According to r²SCAN+rVV10, the reaction C2H5S2* → C2H4 + HS* + S* at a full inhibitor layer of 1,2-ethanedithiol (bound by ethanedithiol → C2H5S2* + ½ H2; 3.4 per nm²) on clean (100)-oriented TiN surface (supercell area of 1.78 nm²) (remark: this method missed its lab check on layers' densities and losses; a structure isn't fully relaxed; the reference surface relaxed to a lower form) has an E$_{a}$ of 1.71 eV.
At the optB88-vdW//r²SCAN+rVV10 level, the reaction O-[C4H12NSi]* + MoCl5 → O-MoCl4* + [C4H12NSi]Cl at a full inhibitor layer of bis(dimethylamino)dimethylsilane (bound by SiMe2(NMe2)2 + H* → SiC4H12N* + C2H7N; 2.0 per nm²) on a-MoO$_{3}$ with 4.1 OH/nm² (Mo native oxide model) (supercell area of 1.46 nm²) (remark: not checked against measurements; a structure isn't fully relaxed; one patch of a glass that a learned potential made) shows an activation barrier from the adsorbed state of 0.79 eV.
At the r²SCAN+rVV10 level, the reaction [C4H9S]* + Ta(NtBu)(NMe2)3 → NMe2* + [C4H9S]Ta(NtBu)(NMe2)2 (Ta(NtBu)(NMe2)3 = (tert-butylimido)tris(dimethylamido)tantalum) at a full inhibitor layer of butanethiol (bound by BuSH → C4H9S* + ½ H2; 5.9 per nm²), less one molecule per cell, on bare Mo(110) surface (supercell area of 1.54 nm²) (remark: not checked against measurements; a structure isn't fully relaxed; a surface atom is drawn up, over an unknown barrier; from a constrained structure, not a true saddle; its electronic state is in doubt) shows an activation barrier from the adsorbed state of 6.62 eV.
At the optB88-vdW//r²SCAN+rVV10 level, the reaction C6H15O3Si* → C6H14O3Si + H* at a full inhibitor layer of trimethoxy(propyl)silane (bound by Si(nPr)(OMe)3 → SiC6H15O3* + ½ H2; 1.8 per nm²) on bare Pt(111) surface (supercell area of 1.67 nm²) (remark: r2SCAN+rVV10 missed its lab check on layers' densities and losses) shows an E$_{a}$ of 0.79 eV, an energy change of reaction, with the products still adsorbed of 0.42 eV, a reaction energy including product desorption of 1.99 eV and an energy required to desorb the gaseous product of 1.57 eV.
According to r²SCAN+rVV10, the reaction [C6H6N]* + MoCl5 → Cl* + [C6H6N]MoCl4* at a full inhibitor layer of aniline (bound by aniline → C6H6N* + ½ H2; 3.3 per nm²) on bare Ru(10$\bar{1}$0) surface (supercell area of 0.92 nm²) (remark: not checked against measurements; its electronic state is in doubt; r2SCAN+rVV10's magnetism here may be an artefact; the adsorbed precursor is ionized, so this holds only at about one per cell) has an activation barrier from the adsorbed state of 0.68 eV.
At the HSE06-D3(BJ)//r²SCAN+rVV10 level, the reaction Co(C5H5)* + H2 → CoH(C5H5)* + H* (with that H on an atom that held the fragment) on amorphous SiO$_{2}$ surface with an OH density of 4.1 nm⁻² and chemisorbed O-Co(C$_{5}$H$_{5}$)* formed when cobaltocene reacts at O-H* and releases CpH (supercell area of 1.45 nm²) (remark: not checked against measurements; a spin crossing wasn't calculated; an unconfirmed saddle; one patch of a glass that a learned potential made; the precursor's own reaction is doubtful; the slab has a lower form) shows an activation barrier from the adsorbed state of 0.95 eV and a transition-state energy referenced to the reactants at infinite separation of 0.95 eV.
According to optB88-vdW//r²SCAN+rVV10, the reaction C5H13O2Si* + H2O → C5H14O3Si + H* at a full inhibitor layer of trimethoxy(propyl)silane (bound by Si(nPr)(OMe)3 → SiC5H13O2* + CH3O*; 1.3 per nm²) on bare C54-TiSi2(001) (1.57 nm² cell) (remark: r2SCAN+rVV10 missed its lab check on layers' densities and losses; a higher saddle may lie on the way; other bonds change too; the slab has a lower form) has an activation barrier from the adsorbed state of 1.00 eV and a transition-state energy referenced to the reactants at infinite separation of 0.14 eV.
At the optB88-vdW//r²SCAN+rVV10 level, the reaction Ru(EtCp)* + H2 → RuH* + EtCpH on amorphous WO3 with 4.1 OH per nm² (a model of tungsten's native oxide), carrying the product of O-H* + Ru(EtCp)(NC4H4) → O-Ru(EtCp)* + pyrrole (supercell area of 1.46 nm²) (remark: not checked against measurements; a lower path may exist; includes a rearrangement of the surface; one patch of a glass that a learned potential made; the reference surface relaxed to a lower form) shows an activation barrier from the adsorbed state of 1.34 eV.
At the rev-vdW-DF2//r²SCAN+rVV10 level, the reaction Ru(chd)(CO)3 → Ru(chd)(CO)2* + CO* (Ru(chd)(CO)3 = tricarbonyl(1,3-cyclohexadiene)ruthenium) on bare cubic TaN(100), distorted (1.54 nm² cell) (remark: r2SCAN+rVV10 missed its lab check on barriers; a structure isn't fully relaxed; its electronic state is in doubt; the ideal slab's distortion is peculiar to this cell; the saddle may be that of another motion) shows an activation barrier from the adsorbed state of 0.69 eV and a transition-state energy referenced to the reactants at infinite separation of -2.05 eV.
At the optB88-vdW//r²SCAN+rVV10 level, the reaction Mo(cht)(CO)2* + H2 → Mo(cht)(CO)(H2)* + CO (with further changes of bonds) on product state of Mo(cht)(CO)$_{3}$ → Mo(cht)(CO)$_{2}$* + CO on amorphous HfO$_{2}$ with 6.7 OH per nm² (supercell area of 1.19 nm²) (remark: not checked against measurements; a higher saddle may lie on the way; a lower path may exist; one patch of a glass that a learned potential made; the precursor's own reaction is doubtful; the reference surface relaxed to a lower form; the surface rearranged as it relaxed) shows an activation barrier from the adsorbed state of 2.59 eV and a transition-state energy referenced to the reactants at infinite separation of 2.46 eV.
According to ωB97M-V//r²SCAN+rVV10, the reaction O-H* + HfCl4 → O-HfCl3* + HCl on GaN(0001) surface terminated by OH on three quarters of the top Ga and by H$_{2}$O on the remaining quarter (supercell area of 1.05 nm²) (remark: r2SCAN+rVV10 missed its lab check on barriers; a lower path may exist; includes a surface proton's move; other bonds change too; the polar slab has an unscreened field; the slab has a lower form) has an activation barrier from the adsorbed state of 0.31 eV.
According to r²SCAN+rVV10, the reaction Ru(tmm)(CO)3 → Ru(tmm)(CO)2* + CO* (Ru(tmm)(CO)3 = tricarbonyl(trimethylenemethane)ruthenium) on Co(0001)-(1×1)-H with H in fcc sites (supercell area of 0.84 nm²) (remark: this method missed its lab check on barriers; a lower path may exist) has an activation barrier from the adsorbed state of 1.92 eV and a transition-state energy referenced to the reactants at infinite separation of 1.41 eV.
At the rev-vdW-DF2//r²SCAN+rVV10 level, the reaction MoO2Br* + H2 → MoHOBr(OH)* on amorphous TiO$_{2}$ with an OH density of 4.1 per nm², holding the product of O-H* + MoO$_{2}$Br$_{2}$ → O-MoO$_{2}$Br* + HBr (supercell area of 1.46 nm²) (remark: not checked against measurements; one patch of a glass that a learned potential made; the precursor's own reaction is doubtful) shows an activation barrier from the adsorbed state of 1.56 eV, a transition-state energy referenced to the reactants at infinite separation of 1.48 eV and a ΔE$_{rxn}$ (separated reactants → adsorbed products) of 0.09 eV.
According to rev-vdW-DF2//r²SCAN+rVV10, the reaction O-[C4H12NSi]* + MoO2(acac)2 → O-MoO(acac)2(O[C4H12NSi])* (MoO2(acac)2 = bis(acetylacetonato)dioxomolybdenum) at a full inhibitor layer of bis(dimethylamino)dimethylsilane (bound by SiMe2(NMe2)2 + H* → SiC4H12N* + C2H7N; 1.8 per nm²) on amorphous Al2O3 with 7.2 OH per nm² (1.11 nm² cell) (remark: not checked against measurements; crowded by its periodic images; one patch of a glass that a learned potential made; the slab has a lower form) has an activation barrier from the adsorbed state of 2.59 eV.
At the r²SCAN+rVV10 level, the reaction Hf(MeCp)2Me2 → Hf(MeCp)Me2* + MeCp* (Hf(MeCp)2Me2 = dimethylbis(methylcyclopentadienyl)hafnium) at a full inhibitor layer of acetic acid (bound by AcOH → C2H3O2* + ½ H2; 7.4 per nm²), less one molecule per cell, on bare W(110) (1.48 nm² cell) (remark: not checked against measurements; a surface atom is drawn up, over an unknown barrier; from a constrained structure, not a true saddle; its electronic state is in doubt; the inhibitors move aside, over an unknown barrier) shows an activation barrier from the adsorbed state of 6.85 eV.
According to ωB97M-V//r²SCAN+rVV10, the reaction Si-H* + Ru(dmbd)(CO)3 → Si-Ru(CO)3(dmbd·H)* (Ru(dmbd)(CO)3 = tricarbonyl(2,3-dimethylbutadiene)ruthenium) on Si(110), with one H on each top Si atom (1.25 nm² cell) (remark: r2SCAN+rVV10 missed its lab check on barriers) has an activation barrier from the adsorbed state of 1.58 eV and a transition-state energy referenced to the reactants at infinite separation of 1.03 eV.